Task: estimate the RPBE//rev-vdW-DF2 result for CH3OH* dissociation to CH3O* + H* on F/Mo(110) with 7.1 F atoms/nm² (supercell area of 1.12 nm²) (remark: the barrier may be too high, as the path starts above the reactants' lowest state; the layer rearranges into a higher form than its reference, and a lower one may exist).
Answer: activation barrier relative to the adsorbed reactant 0.63 eV, E_TS − E(separately adsorbed products) 1.52 eV and transition-state energy relative to that on the clean surface, both referenced to the gas phase 0.38 eV

Task: estimate the optB88-vdW//rev-vdW-DF2 result for the reaction Sc(Me-amd)* → Sc* + Me-amd* on Al/Sc-terminated Al3Sc(111) (Me-amd: N,N'-dimethylacetamidinate) (remark: the same calculation in rev-vdW-DF2 missed its lab check).
Answer: activation barrier relative to the adsorbed reactant 1.75 eV

Q: What does optB88-vdW//rev-vdW-DF2 give for the splitting of an adsorbed N2 molecule into 2 N adatoms on F-precovered Rh(111), F coverage 11.9 nm⁻² (supercell area of 1.01 nm²) (remark: the same calculation in rev-vdW-DF2 missed its lab check on clean surfaces' barriers; the layer rearranges into a higher form than its reference, and a lower one may exist)?
A: The activation barrier relative to the adsorbed reactant is 4.75 eV, the E_TS − E(separately adsorbed products) is 3.28 eV, the apparent activation energy relative to the gas-phase reactant is 4.23 eV and the transition-state energy relative to that on the clean surface, both referenced to the gas phase is 2.52 eV.

Q: What does RPBE//rev-vdW-DF2 give for the reaction CH2NH2* → CH2* + NH2* on Al-terminated γ-TiAl(110)?
A: The activation barrier relative to the adsorbed reactant is 0.99 eV.

Q: What does RPBE//rev-vdW-DF2 give for decomposition of adsorbed CH3C to adsorbed CH3 and adsorbed atomic carbon on the Ru(10-15) surface?
A: The activation barrier relative to the adsorbed reactant is 1.09 eV.

Q: What does RPBE//rev-vdW-DF2 give for F transfer from adsorbed SiFI to the Si/Ti-terminated C54-TiSi2(131) surface (unit cell with a < b < c) to give SiI* and F*?
A: The activation barrier relative to the adsorbed reactant is 0.12 eV.

Q: What does r2SCAN+rVV10//rev-vdW-DF2 give for the reaction CHCHCHCHC* → CHCHCH* + CHC* on Al/Ir-terminated IrAl(110) (remark: the same calculation in rev-vdW-DF2 missed its lab check)?
A: The activation barrier relative to the adsorbed reactant is 1.02 eV.

Q: What does r2SCAN+rVV10//rev-vdW-DF2 give for the dissociation of adsorbed CoH into adsorbed Co and adsorbed H on Co/Si-terminated CoSi(100) (remark: the same calculation in rev-vdW-DF2 missed its lab check; the energy of spin polarization is rev-vdW-DF2's; the slab's lower magnetic state isn't used; the top lies below the separated reactants or products)?
A: The activation barrier relative to the adsorbed reactant is 0.42 eV.

Task: estimate the rev-vdW-DF2 result for the reaction Ir(cyclo[C(CHCH3)CHCHCHCH])(chd)* → Ir(chd)* + cyclo[C(CHCH3)CHCHCHCH]* on Ir(111) (chd: 1,3-cyclohexadiene) (remark: this method missed its lab check).
Answer: activation barrier relative to the adsorbed reactant 0.51 eV

Q: What does optB88-vdW//rev-vdW-DF2 give for the reaction Si2H6* → SiH3SiH2* + H* on Si-terminated CoSi2(111) precovered with 6.3 CH2CHCH2 per nm² (supercell area of 1.12 nm²) (remark: the same calculation in rev-vdW-DF2 missed its lab check on clean surfaces' barriers; the surface itself rearranges; the search may have missed a lower arrangement of the layer; the barrier may be too low, as DFT didn't follow the whole path; a lower path may have been missed)?
A: The activation barrier relative to the adsorbed reactant is 2.07 eV and the apparent activation energy relative to the gas-phase reactant is 1.56 eV.

Q: What does optB88-vdW//rev-vdW-DF2 give for CH2NH(ads) → CH2N(ads) + H(ads) on Al-terminated θ-phase CuAl2(001) (remark: the same calculation in rev-vdW-DF2 missed its lab check)?
A: The activation barrier relative to the adsorbed reactant is 1.36 eV and the apparent activation energy relative to the gas-phase reactant is -1.23 eV.

Q: What does r2SCAN+rVV10//rev-vdW-DF2 give for the reaction CH3C(CH3)CH3* → CH3C(CH2)CH3* + H* on Ru/Si-terminated CsCl-type RuSi(110) (remark: the same calculation in rev-vdW-DF2 missed its lab check)?
A: The activation barrier relative to the adsorbed reactant is 0.55 eV.

Task: estimate the r2SCAN+rVV10//rev-vdW-DF2 result for CHCHCHCH* → CHCHCH* + CH* on N/Ti-terminated TiN(100) (remark: the same calculation in rev-vdW-DF2 missed its lab check).
Answer: activation barrier relative to the adsorbed reactant 1.97 eV

Q: What does rev-vdW-DF2 give for SiBr2I2_ads → SiBr2I_ads + I_ads on silicon-terminated NbSi2(10-12) (remark: this method missed its lab check)?
A: The activation barrier relative to the adsorbed reactant is 0.00 eV and the apparent activation energy relative to the gas-phase reactant is -0.78 eV.

Task: estimate the r2SCAN+rVV10//rev-vdW-DF2 result for AlH2(CH3)_ads → AlH(CH3)_ads + H_ads on aluminum-terminated RuAl(100) (remark: the same calculation in rev-vdW-DF2 missed its lab check; the saddle has no imaginary mode on a rigid slab).
Answer: activation barrier relative to the adsorbed reactant 1.35 eV and apparent activation energy relative to the gas-phase reactant -1.32 eV

Task: estimate the RPBE//rev-vdW-DF2 result for the reaction CoCl* → Co* + Cl* on Al/Co-terminated CoAl(110) (remark: the program warned about an electronic state).
Answer: activation barrier relative to the adsorbed reactant 0.76 eV

Task: estimate the r2SCAN+rVV10//rev-vdW-DF2 result for the reaction CH2NC* → CH2* + CN* on Mo/N-terminated β-Mo2N(001) (remark: the same calculation in rev-vdW-DF2 missed its lab check; the program warned about an electronic state).
Answer: activation barrier relative to the adsorbed reactant 1.23 eV

Q: What does optB88-vdW//rev-vdW-DF2 give for the dissociation of SiBr3I* into SiBr2I* and Br* on Si-terminated hexagonal MoSi2(10-11) (remark: the same calculation in rev-vdW-DF2 missed its lab check; the surface itself rearranges)?
A: The activation barrier relative to the adsorbed reactant is 0.49 eV and the apparent activation energy relative to the gas-phase reactant is -0.25 eV.

Task: estimate the optB88-vdW//rev-vdW-DF2 result for the reaction Ti(N(CH3)2)2(Cp)* → Ti(N(CH3)2)2* + (Cp)* on Si-terminated TiSi(210) (axes b < c < a) (remark: the same calculation in rev-vdW-DF2 missed its lab check; the saddle has no imaginary mode on a rigid slab; the surface itself rearranges; DFT didn't follow the whole path).
Answer: activation barrier relative to the adsorbed reactant 0.80 eV

Q: What does rev-vdW-DF2 give for the reaction CH3OH* → CH3* + OH* on Al/Ni-terminated NiAl(110) (remark: this method missed its lab check; a structure isn't fully relaxed)?
A: The activation barrier relative to the adsorbed reactant is 1.35 eV and the apparent activation energy relative to the gas-phase reactant is 0.63 eV.

Task: estimate the rev-vdW-DF2 result for the splitting of adsorbed C2H2 into adsorbed CHC and one hydrogen adatom on the nitrogen-terminated (10-11) plane of epsilon-phase TaN (remark: this method missed its lab check).
Answer: activation barrier relative to the adsorbed reactant 1.29 eV and apparent activation energy relative to the gas-phase reactant -2.34 eV

Q: What does rev-vdW-DF2 give for the reaction CH3CH2CH2CH2* → CH3CH2CH2CH* + H* on Si-terminated tetragonal WSi2(112) (remark: this method missed its lab check; the barrier may be too low, as DFT didn't follow the whole path)?
A: The activation barrier relative to the adsorbed reactant is 1.57 eV.

Q: What does RPBE//rev-vdW-DF2 give for SiH2I2_ads → SiH2I_ads + I_ads on silicon-terminated NiSi2(111) (remark: the reactant is unbound in this method, so this means little)?
A: The activation barrier relative to the adsorbed reactant is 0.41 eV.

Task: estimate the optB88-vdW//rev-vdW-DF2 result for the surface reaction Co(CH2CHCH2)(CO)_ads → Co(CH2CHCH2)_ads + CO_ads over Co(0001) (remark: the same calculation in rev-vdW-DF2 missed its lab check).
Answer: activation barrier relative to the adsorbed reactant 0.10 eV

Q: What does r2SCAN+rVV10//rev-vdW-DF2 give for the reaction CH3NH* → CH3* + NH* on Si-terminated ZrSi2(021) (axes c < a < b) (remark: the same calculation in rev-vdW-DF2 missed its lab check)?
A: The activation barrier relative to the adsorbed reactant is 2.46 eV.

Q: What does r2SCAN+rVV10//rev-vdW-DF2 give for *CH2CHO → *CH2CO + *H over Cu(111) (remark: the same calculation in rev-vdW-DF2 missed its lab check)?
A: The activation barrier relative to the adsorbed reactant is 1.26 eV.

Q: What does r2SCAN+rVV10//rev-vdW-DF2 give for the reaction Hf(HN(CH3)2)(N(CH3)2)(NH)* → Hf(N(CH3)2)(NH)* + HN(CH3)2* on Hf/N-terminated HfN(100) (remark: the same calculation in rev-vdW-DF2 missed its lab check; the program warned about an electronic state)?
A: The activation barrier relative to the adsorbed reactant is 0.86 eV.